DFT results

| Compound | Case | Functional | Remark | Result |
|---|---|---|---|---|
| breaking of the In-P bond in a cluster model of InP, In(OH)2(H2O)-PH2, on reaction with HF in the aqueous phase | 3 extra explicit H2O, [etchant] = 1 M, incoming ligand coordinates to the metal first | PBE0-D3(BJ)/SMD//B3LYP-D4 | this method missed its lab check; includes the metal's uptake of water; the metal may hold too few waters | reactant-complex free energy at 25 °C, referenced to the free reactants -19.5 kJ mol⁻¹; G_rel of the first TS (H transfer) at 25 °C, referenced to the free reactants 44.6 kJ mol⁻¹; Gibbs energy of the first intermediate relative to the separated reactants (with the bond whole and no new group other than water on the metal, 25 °C) 20.9 kJ/mol; ΔG(IM2) relative to isolated reactants (bond unbroken, new metal-bound group other than H₂O, T = 25 °C) 10.3 kJ mol⁻¹; relative Gibbs energy of TS3 (In-P scission, 25 °C, separated reactants = 0) 22.7 kJ mol⁻¹; Gibbs free energy change from the separated reactants to the product complex at 25 °C 13.0 kJ mol⁻¹ |
| oxidative attack of peracetic acid on the Ge–Si bond of GeH(SiH3)F–SiH3 (a cluster mimicking SiGe) in aqueous medium | 3 additional explicit water molecules, 1 M etchant, stepwise oxidation | ωB97M-V/SMD//B3LYP-D4 | this method missed its lab check | reactant-complex free energy at 25 °C, referenced to the free reactants 19.3 kJ mol⁻¹; relative Gibbs free energy of TS1 (Si-O bond forming and 3 H transfers, 25 °C, separated reactants set to zero) 75.9 kJ mol⁻¹; Gibbs energy change on forming the intermediate (bond not yet broken) from the isolated reactants at 25 °C 75.5 kJ mol⁻¹; Gibbs energy of the second transition state relative to the separated reactants (Ge-O forms, Ge-Si breaks, O-O breaks and H transfer, 25 °C) 88.7 kJ/mol; Gibbs free energy change from the separated reactants to the product complex at 25 °C -434.8 kJ mol⁻¹ |
| the aqueous cleavage of the Hf-O bond of Hf(OH)3-OHf(OH)3 (a cluster model of HfO2) by HF2⁻ with NH4⁺ | 3 further explicit waters, etchant at 1 mol/L, its parts already together, a path on which the metal first binds the new group | ωB97M-V/C-PCM//B3LYP-D4 | this method missed its lab check; includes the metal's uptake of water; the metal may hold too few waters; forms with a further bridge, which can be much lower, were left out | reactant-complex free energy at 25 °C, referenced to the free reactants -113.2 kJ mol⁻¹; ΔG‡(TS1) vs. separated reactants (Hf–F formation, 25 °C) -93.8 kJ mol⁻¹; relative Gibbs energy ΔG of the intermediate (bond uncleaved, incoming non-water group bound to the metal, 25 °C, separated reactants as zero) -222.2 kJ mol⁻¹; relative free energy of TS2 at 25 °C (Hf-O cleavage, separated reactants taken as zero) -136.3 kJ mol⁻¹; Gibbs free energy change from the separated reactants to the product complex at 25 °C -173.0 kJ mol⁻¹ |
| the aqueous cleavage of the Si-Si bond of SiH2-Si on an edge of a ten-atom cage cut from silicon and capped with H, as on a (100) face (a cluster model of silicon) by OH⁻ | 3 further explicit waters, etchant at 1 mol/L, associative path | LC-ωPBE-D3(BJ)/SMD//B3LYP-D4 | this method missed its lab check | reactant-complex free energy at 25 °C, referenced to the free reactants 30.1 kJ mol⁻¹; ΔG‡(TS1) vs. separated reactants (Si–O formation, 25 °C) 58.0 kJ mol⁻¹; relative Gibbs energy of intermediate 1 (adduct, 25 °C, separated reactants = 0) 44.5 kJ mol⁻¹; Gibbs free energy of TS2 (Si–Si bond cleavage) relative to the separated reactants at 25 °C 67.5 kJ mol⁻¹; Gibbs energy of the 2nd intermediate with respect to the infinitely separated reactants at 25 °C (bond ruptured, new group attached to the centre) 44.8 kJ mol⁻¹; free energy of the third activated complex (H transfer) relative to the sum of the individual reactant free energies at 25 °C 50.6 kJ mol⁻¹ |
| the aqueous cleavage of the Si-Si bond of SiH(OSiH3)2-SiH3 (a cluster model of silicon's native oxide) by HF2⁻ | 3 further explicit waters, etchant at 1 mol/L, associative path | LC-ωPBE-D3(BJ)/SMD//B3LYP-D4 | this method missed its lab check | reactant-complex free energy at 25 °C, referenced to the free reactants 39.6 kJ mol⁻¹; relative Gibbs energy of intermediate 1 (adduct, 25 °C, separated reactants = 0) 37.7 kJ mol⁻¹; Gibbs energy of the 2nd intermediate with respect to the infinitely separated reactants at 25 °C (bond ruptured, new group attached to the centre) 65.8 kJ mol⁻¹; Gibbs energy ΔG of transition state 3 (involving 2 hydrogen transfers) at 25 °C referenced to the reactants at infinite separation 71.9 kJ mol⁻¹; Gibbs free energy change from the separated reactants to the product complex at 25 °C -102.9 kJ mol⁻¹ |
| the aqueous cleavage of the Si-N bond of Si(NHSiH3)2(OH)-NHSiH3 (a cluster model of silicon nitride) by HF with HCl | 3 further explicit waters, etchant at 1 mol/L, its parts already together, associative path | r²SCAN-D4/SMD//B3LYP-D4 | this method missed its lab check | reactant-complex free energy at 25 °C, referenced to the free reactants -1.2 kJ mol⁻¹; relative Gibbs free energy of TS1 (Si-F bond forming and 2 H transfers, 25 °C, separated reactants set to zero) 30.5 kJ mol⁻¹; relative Gibbs energy of intermediate 1 (adduct, 25 °C, separated reactants = 0) -15.7 kJ mol⁻¹; relative Gibbs energy of the adduct INT2 (25 °C, separated reactants as zero) -30.8 kJ mol⁻¹; relative Gibbs energy of TS3 (Si-N scission, 25 °C, separated reactants = 0) -24.3 kJ mol⁻¹; Gibbs free energy change from the separated reactants to the product complex at 25 °C -65.2 kJ mol⁻¹ |
| aqueous reaction of water with the SiGe model cluster GeH2(OH)-SiH3 that breaks the Ge–Si bond | pure water, 3 explicit water molecules added, direct reaction, no adduct formed | ωB97M-V/SMD//B3LYP-D4 | this method missed its lab check | reactant-complex free energy at 25 °C, referenced to the free reactants 13.8 kJ mol⁻¹; TS1 Gibbs energy at 25 °C referenced to the separated reactants (germanium–oxygen bond formation, germanium–silicon bond cleavage and hydrogen transfer) 168.4 kJ mol⁻¹; relative free energy of the post-cleavage intermediate carrying a new group on its center (25 °C, sum of isolated reactants set to zero) 151.4 kJ mol⁻¹; Gibbs free energy change from the separated reactants to the product complex at 25 °C -8.0 kJ mol⁻¹ |
| breaking of the Sn-O bond in a cluster model of SnO2, Sn(OH)3-OSn(OH)3, on reaction with HCl in the aqueous phase | 3 additional explicit water molecules, 1 M preassociated etchant, incoming ligand binds to the metal first | PBE0-D3(BJ)/SMD//B3LYP-D4 | this method missed its lab check; includes the metal's uptake of water; the metal may hold too few waters; forms with a further bridge, which can be much lower, were left out | reactant-complex free energy at 25 °C, referenced to the free reactants -80.6 kJ mol⁻¹; G_rel of the Sn–Cl bond-forming, H-transfer transition state TS1 (25 °C, zero at separated reactants) -53.8 kJ mol⁻¹; relative Gibbs energy ΔG of the intermediate (bond uncleaved, incoming non-water group bound to the metal, 25 °C, separated reactants as zero) -112.4 kJ mol⁻¹; relative free energy of TS2 at 25 °C (Sn-O cleavage, separated reactants taken as zero) -70.1 kJ mol⁻¹; Gibbs free energy change from the separated reactants to the product complex at 25 °C -88.4 kJ mol⁻¹ |
| the aqueous cleavage of the Si-O bond of Si(NH2)(OH)2-OSiH3 (a cluster model of silicon oxynitride) by H3PO4 | 3 further explicit waters, etchant at 1 mol/L, associative path | PBE0-D3(BJ)/SMD//B3LYP-D4 | this method missed its lab check | reactant-complex free energy at 25 °C, referenced to the free reactants -13.4 kJ mol⁻¹; relative Gibbs energy of intermediate 1 (adduct, 25 °C, separated reactants = 0) -37.7 kJ mol⁻¹; relative Gibbs energy of the adduct INT2 (25 °C, separated reactants as zero) 18.4 kJ mol⁻¹; relative Gibbs energy of TS3 (Si-O scission, 25 °C, separated reactants = 0) 29.9 kJ mol⁻¹; Gibbs free energy change from the separated reactants to the product complex at 25 °C 4.4 kJ mol⁻¹ |
| aqueous cleavage of the Si-O bond of Si(OH)3-OCH3 (a cluster model of deposited SiO2) by water | neat H₂O, associative path, 3 added explicit H₂O | ωB97M-V/SMD//B3LYP-D4 | this method missed its lab check | reactant-complex free energy at 25 °C, referenced to the free reactants 9.4 kJ mol⁻¹; ΔG‡(TS1) vs. separated reactants (Si–O formation, 25 °C) 55.1 kJ mol⁻¹; relative Gibbs energy of intermediate 1 (adduct, 25 °C, separated reactants = 0) 55.0 kJ mol⁻¹; ΔG(TS2, 3 H transfers) vs. separated reactants at 25 °C 88.8 kJ mol⁻¹; relative Gibbs energy of the adduct INT2 (25 °C, separated reactants as zero) 51.0 kJ mol⁻¹; relative Gibbs energy of TS3 (Si-O scission, 25 °C, separated reactants = 0) 54.5 kJ mol⁻¹ |
| Si–H bond oxidation in Si(OH)2F-H by aqueous H2O2 | 3 additional explicit water molecules, 1 M etchant, stepwise oxidation | ωB97M-V/C-PCM//B3LYP-D4 | this method missed its lab check | reactant-complex free energy at 25 °C, referenced to the free reactants 15.9 kJ mol⁻¹; relative Gibbs free energy of TS1 (Si-O bond forming and 2 H transfers, 25 °C, separated reactants set to zero) 73.3 kJ mol⁻¹; ΔG(separated reactants → intermediate adduct) at 25 °C 56.1 kJ mol⁻¹; Gibbs energy of the second transition state relative to the separated reactants (H-O forms, Si-H breaks, O-O breaks and 2 H transfers, 25 °C) 105.9 kJ/mol; Gibbs free energy change from the separated reactants to the product complex at 25 °C -436.5 kJ mol⁻¹ |
| H2O2-induced oxidation in water of the Si–Ge linkage in a Si(GeH3)(OH)2–GeH3 cluster representing SiGe | 3 additional explicit water molecules, 1 M etchant, stepwise oxidation | PBE0-D3(BJ)/SMD//B3LYP-D4 | this method missed its lab check | reactant-complex free energy at 25 °C, referenced to the free reactants 16.1 kJ mol⁻¹; G_rel of the Si–O bond-forming, H-transfer transition state TS1 (25 °C, zero at separated reactants) 66.8 kJ mol⁻¹; ΔG(separated reactants → intermediate adduct) at 25 °C 63.4 kJ mol⁻¹; Gibbs energy of the second transition state relative to the separated reactants (Ge-O forms, Si-Ge breaks, O-O breaks and 2 H transfers, 25 °C) 82.2 kJ/mol; Gibbs free energy change from the separated reactants to the product complex at 25 °C -438.6 kJ mol⁻¹ |
| aqueous cleavage of the Si-O bond of Si(SiH3)3-OH (a cluster model of silicon) by HF with H3O⁺ | 3 additional explicit water molecules, 1 M preassociated etchant, direct pathway without adduct formation | LC-ωPBE-D3(BJ)/SMD//B3LYP-D4 | this method missed its lab check | reactant-complex free energy at 25 °C, referenced to the free reactants 26.3 kJ mol⁻¹; Gibbs energy at 25 °C of the activated complex (formation of Si–F, rupture of Si–O, 3 hydrogen transfers) taking the separated reactants as zero 47.7 kJ mol⁻¹; Gibbs free energy change from the separated reactants to the product complex at 25 °C 6.1 kJ mol⁻¹ |
| H3O⁺-assisted cleavage of the Si–O bond by HF in water for the Si(OSiH3)(OH)2-OSiH3 cluster model of SiO2 | extra explicit H2O: 3, etchant: 1 mol/L, preassociated, mechanism: associative | ωB97M-V/C-PCM//B3LYP-D4 | this method missed its lab check | reactant-complex free energy at 25 °C, referenced to the free reactants 35.1 kJ mol⁻¹; relative Gibbs free energy of TS1 (Si-F bond forming and 3 H transfers, 25 °C, separated reactants set to zero) 78.0 kJ mol⁻¹; relative Gibbs energy of intermediate 1 (adduct, 25 °C, separated reactants = 0) 22.2 kJ mol⁻¹; ΔG‡(TS2, H transfer) measured from the separated reactants at 25 °C 61.3 kJ mol⁻¹; relative Gibbs energy of the adduct INT2 (25 °C, separated reactants as zero) 53.5 kJ mol⁻¹; free energy of the third activated complex (H transfer) relative to the sum of the individual reactant free energies at 25 °C 52.8 kJ mol⁻¹ |
| Al-O bond breaking by OH⁻(aq) in Al2O3 modeled as an Al(OH)F(H2O)-OAl(OH)2(H2O) cluster | 3 extra explicit H2O, [etchant] = 1 M, hydrolysis pathway | PBE0-D3(BJ)/SMD//B3LYP-D4 | this method missed its lab check; includes the metal's uptake of water; the metal may hold too few waters; forms with a further bridge, which can be much lower, were left out | reactant-complex free energy at 25 °C, referenced to the free reactants -66.0 kJ mol⁻¹; ΔG(separated reactants → TS) at 25 °C for Al–O rupture -33.2 kJ mol⁻¹; Gibbs free energy change from the separated reactants to the product complex at 25 °C -55.1 kJ mol⁻¹ |
| the aqueous cleavage of the Si-O bond of Si(OH)3-OH by NH2OH (by its O) | 3 further explicit waters, etchant at 1 mol/L, associative path | r²SCAN-D4/SMD//B3LYP-D4 | this method missed its lab check | reactant-complex free energy at 25 °C, referenced to the free reactants 9.8 kJ mol⁻¹; ΔG‡(TS1) vs. separated reactants (Si–O formation, 25 °C) 44.9 kJ mol⁻¹; relative Gibbs energy of intermediate 1 (adduct, 25 °C, separated reactants = 0) 33.2 kJ mol⁻¹; ΔG‡(TS2, H transfer) measured from the separated reactants at 25 °C 62.6 kJ mol⁻¹; relative Gibbs energy of the adduct INT2 (25 °C, separated reactants as zero) 63.6 kJ mol⁻¹; Gibbs free energy change from the separated reactants to the product complex at 25 °C 20.4 kJ mol⁻¹ |